[r²SCAN] cubic HfN (hafnium nitride) (space group Fm-3m), Fe diffusing interstitially: Bader charge of Fe (at the transition state) = -0.34 e, magnetic moment of Fe (at the transition state) = 0 μB, relaxation volume (at the transition state) = 17.8 Å³, shortest Fe-N distance (at the transition state) = 1.88 Å, shortest Fe-Hf distance (at the transition state) = 2.07 Å
[HSE06 on r2SCAN geometries] amorphous InGaZnO_x (In/Ga/Zn molar ratio 3/1/1), O atom (bonded to 3 In and 1 Ga; to 2 In and 1 Ga without the defect; 2.67 Å from the defect) at interstitial H (charge +1; as a hydroxyl; nearest metals Ga at 2.4 Å, Zn at 2.4 Å, Zn at 2.7 Å, In at 3.0 Å and In at 3.2 Å) (remark: such values missed their lab check; a learned potential made the glass): quadrupole coupling C_Q of ¹⁷O = -2.90 MHz
[HSE06] trigonal tellurium, Mo in an interstitial position (remark: a lower state may be missing; a further charge may be stable; this method missed its lab check): lowest stable charge = 0.00 e
[rev-vdW-DF2] AlN(10-10) with 1 ML NH2 atop surface Al and 1 ML H atop surface N (one per site), band of the antisymmetric N-C stretch of CH3 bonded to N (mixed with the rock of CH3 bonded to N; the lower in wavenumber of 2 such; one mode per cell) at the reacting site after the step N-H* + Hf(NMe2)4 → N-Hf(NMe2)3* + HNMe2, lateral cell size 0.9 nm² (remark: the product may have lower forms): harmonic wavenumber = 1102 cm-1
[LDA] a parallel bilayer of WSi2N4 sliding from AbBcBbA BcCaCcB to AbBcBbA CaAbAaC stacking, at +4% biaxial strain, sites lettered from the bottom, anions in capitals (remark: not checked against measurements): lattice constant (fixed at the lone layer's with this strain) = 3.000 Å, change in the electrostatic potential step (vacuum above minus below) = -469.0 mV, switchable 2D polarization (half the magnitude of the change in the vertical dipole per area) = 2.077 pC/m, sliding barrier = 15.39 meV per unit cell, sliding barrier per area = 1.974 meV/Å², peak interlayer shear stress = 577 MPa
[r²SCAN] Cu interface diffusion at the Ru(0001) ∥ TiN(111) CSL interface (N termination), 16:13 supercell match, relative rotation 13.9°, with the strain (0.3% and 0.3%) applied to TiN (remark: this method missed its lab check; an idealized interface; not relaxed in its magnetic state): energy of the pair of substitutional Cu and a vacancy on Ru sites above the most stable state of Cu there = 0.75 eV
[r2SCAN on HSE06 geometries] GaAs (gallium arsenide), S–Ga defect pair (S(As)–Ga(As)), charge 0, spin 1/2, about C1 symmetry, nucleus: Ga with 3 As at 2.44 to 2.48 Å and 1 Ga at 2.52 Å, 2.52 Å from the atom with the most spin (remark: sensitive to the k-mesh): net spin on the atom (in its Voronoi cell) = 0.190 electrons
[HSE06 on r2SCAN+rVV10 geometries] antipolar o-phase (Pbca) of HfO2 in which N replaces 3.12% of the host anions and charge-balancing vacancies take up 1.56% of the O sublattice, sharing the in-plane lattice of the polar phase's (001) film at 0% biaxial strain, in the orientation where its own energy is lowest, Hf32O61N2 computational cell (remark: not checked against measurements): computed band gap (counting any defect levels) = 4.7 eV